harmonic transition-state theory on optB88-vdW//rev-vdW-DF2 gives the reaction Ti(N(CH3)2)2* + H* → Ti(N(CH3)2)* + HN(CH3)2* on Si-terminated C54-TiSi2(111) (remark: the same calculation in rev-vdW-DF2 missed its lab check on barriers; the saddle is only one stage's, and another may be higher; DFT didn't follow the whole path) a base-10 logarithm of the per-site forward rate constant in s⁻¹ at 200 °C and unit coverages of 2.7, a base-10 logarithm of the per-site forward rate constant in s⁻¹ at 300 °C and unit coverages of 4.7, a base-10 logarithm of the per-site forward rate constant in s⁻¹ at 400 °C and unit coverages of 6.1 and a log10 of the reverse rate constant in s⁻¹ at 300 °C, per site at unit coverages of 5.8. HSE06 (relaxed in HSE06) predicts that an O vacancy holding two H in amorphous In-Ga-Zn oxide (In:Ga:Zn = 2:3:1) (mean over sites) (remark: a learned potential made the glass; not checked against measurements; in r2SCAN it would probably ionise first at some sites) has a lowest saddle-point energy relative to the initial site for one H hop between metals, q = 0 of 1.03 eV. ωB97M-V//r²SCAN+rVV10 gives the reaction [C2H3O2]* + Hf(MeCp)2Me2 → Me* + [C2H3O2]Hf(MeCp)2Me* (Hf(MeCp)2Me2 = dimethylbis(methylcyclopentadienyl)hafnium) at a full inhibitor layer of acetic acid (bound by AcOH + OH* → C2H3O2* + H2O; 6.7 per nm²) on amorphous HfO2 with 6.7 OH per 100 Å² of surface (1.19 nm² supercell) (remark: not checked against measurements; one patch of a glass that a learned potential made; other bonds change too) a reaction energy with the products still adsorbed, referenced to the separated reactants of 0.72 eV. harmonic transition-state theory on optB88-vdW//rev-vdW-DF2 gives the elementary step Al(CH3)3I* + * → Al(CH3)2I* + CH3* on Cu(111) (remark: the same calculation in rev-vdW-DF2 missed its lab check on barriers) a log10 of the reverse rate constant in s⁻¹ at 300 °C, per site at unit coverages of 4.1. HSE06-D3(BJ)//r²SCAN+rVV10 predicts that the reaction Cl(g) + H* → HCl(g) (abstraction by a radical) at a surface Ge atom next to Si on H-covered Si(001)-2×1 (2.36 nm² cell) (remark: r2SCAN+rVV10 missed its lab check on barriers; no saddle was found) has an overall barrier height, largest energy difference between any state and a later, higher one, counting desorption of 0.26 eV. PBE0-D3(BJ) predicts that the gas-phase reaction Pt(MeCp)Me3 + H2 → PtHMe3 + MeCpH (remark: not checked against measurements; the saddle lies below the separated products; oxidative addition wasn't searched) has an enthalpy of activation at 298 K (one step, relative to separated reactants) of 142.4 kJ mol⁻¹ and an entropy change from separated reactants to the transition state of one step (298 K, 1 bar) of -114 J/(mol K). DD-PBE0 gives molecular N2 trapped interstitially in an amorphous In/Ga/Zn oxide, In:Ga:Zn = 1:2:1 (at a site beside a void where it rests at charge 0 as an N2 molecule, with N bonded to In at 2.53 Å, and N bonded to In at 2.50 Å, Fermi level at the conduction band minimum, against N2 gas) (remark: a learned potential made the glass; not checked against measurements; without dispersion; one site in one model) a charged-state formation energy (q = 0) of 0.92 eV. r²SCAN predicts that the (H(i) + C(Si)) complex in c-elemental silicon (spin state with total moment 0 μB for defect charge +1 and 1 μB for defect charge 0) (remark: one charge would lose its carrier to a band; such energies were too low in their lab check) has an E_em^vert (e⁻ capture, initial q = +1) of 0.72 eV and a vertical excitation energy from the VBM to the defect level, initial charge state +1 of 0.06 eV. r²SCAN+rVV10 predicts that initially bare Al(100), after adsorbing 0.8 F per nm² (1.27 nm² cell) has a mean net atomic charge (Bader) of added F with 2 Al neighbors of -1.01 e and an average F–Al bond length of added F bonded to 2 Al of 1.861 Å. r²SCAN predicts that an O atom (bonded to 1 In, 1 Ga and 1 Zn; to 1 In, 1 Ga and 2 Zn without the defect; 2.62 Å from the defect) at interstitial H (charge -1; as H on metal; nearest metals Zn at 1.6 Å, Zn at 1.7 Å, Ga at 2.7 Å, In at 2.9 Å and In at 3.3 Å) in amorphous InGaZnO4 (cooled at 3 K/ps) (remark: such values missed their lab check; a learned potential made the glass; usually not the lowest form at this charge) has a ¹⁷O quadrupole coupling constant (C_Q) of 5.35 MHz and a quadrupolar asymmetry of 0.37. r²SCAN+rVV10 predicts that rock salt GaN with Lu on 33.3% of the cation sites (stress-free, one quasi-random Ga32Lu16N48 cell) has a mean atomic charge of Ga from Bader analysis of 1.64 e, a mean atomic charge of Lu from Bader analysis of 1.99 e and a mean atomic charge of N from Bader analysis of -1.76 e. r²SCAN gives magnesium-doped ZrO2, antipolar orthorhombic phase (Pbca), 3.12% of cation sites doped, 1.56% of oxygen sites vacant as compensation (coherent with the (001) plane of the polar phase at -1% biaxial strain, in its own most stable orientation, one SQS supercell (Zr31MgO63)) (remark: not checked against measurements) a relative energy with respect to the ferroelectric Pca2_1 film of -12.6 meV per formula unit.